Calculated properties

Task: estimate the PBEsol result for C2GeSi2Sn (#119).
Answer: N(E) within ~0.2 eV of E_F 0.185 states/eV per atom

Task: estimate the r2SCAN result for AsMn (#62).
Answer: N(E) within ~0.2 eV of E_F 0.529 states/eV per atom, spin polarization P close to the Fermi level -9.16 % and maximum spin magnetic moment on a single atom 2.441 μ_B
When AsMn (NiAs type, P63/mmc) is measured, the ordered moment is 3.5 μB (powder, for Mn, 130 K, magnetic form factor extrapolated to zero scattering vector, neutron diffraction).

Task: estimate the PBE result for the (100) surface plane of Al3AuLa (#107) (4.4 Å thick film).
Answer: N(E) within ~0.2 eV of E_F 0.607 states/eV per atom

Task: estimate the LDA result for a (100) surface slab of InSb (thickness ≈ 12 Å).
Answer: N(E) within ~0.2 eV of E_F 0.366 states/eV per atom

Task: estimate the PBE result for the (111) surface of Cu (Fm-3m) (8.4 Å film).
Answer: N(E) within ~0.2 eV of E_F 0.343 states/eV per atom

Task: estimate the PBEsol result for the (010) surface of PtPdSi2 (Pmn21) (11.1 Å film).
Answer: N(E) within ~0.2 eV of E_F 0.307 states/eV per atom

Q: What does SCAN give for the (001) surface plane of C3Nb2Ta (#139) (20.2 Å thick film)?
A: The N(E) within ~0.2 eV of E_F is 0.313 states/eV per atom.

Q: What does PBEsol give for AgCuSn (#139)?
A: The N(E) within ~0.2 eV of E_F is 0.322 states/eV per atom.

Q: What does r2SCAN+rVV10 give for the (010) surface plane of GeSi5W3 (#42) (20.7 Å thick film)?
A: The N(E) within ~0.2 eV of E_F is 0.328 states/eV per atom.

Q: What does PBE give for a (10-10) surface slab of Ru (about 12 Å thick, with cobalt in place of the outermost ruthenium)?
A: The N(E) within ~0.2 eV of E_F is 1.209 states/eV per atom, the spin polarization P close to the Fermi level is -7.41 % and the maximum spin magnetic moment on a single atom is 1.529 μ_B.

Task: estimate the vdW-DF-cx result for the (100) surface plane of Cu2Mg2SbSn (#31) (8.7 Å thick film).
Answer: N(E) within ~0.2 eV of E_F 0.369 states/eV per atom

Task: estimate the WC result for the (010) surface plane of MoTi (#65) (4.6 Å thick film).
Answer: N(E) within ~0.2 eV of E_F 1.295 states/eV per atom